Simulation summary

When O-deficient site (V_O) with added S close to the a-HfO₂/a-In₃GaZn₂O₈ interface (within non-crystalline HfO₂, 0.1 Å from interface no. 1) is calculated with HISS (remark: one site in one model; a lower state of another sort isn't counted; a lower structure may be missing; includes a wider rearrangement of the stack; not checked against measurements), the energy gain on capture of a free S atom (positive if bound), Fermi level at the a-In₃GaZn₂O₈ valence band maximum is 8.92 eV and the sulfur binding energy (positive when bound, relative to the free atom) for a midgap Fermi level in amorphous In₃GaZn₂O₈ is 2.55 eV.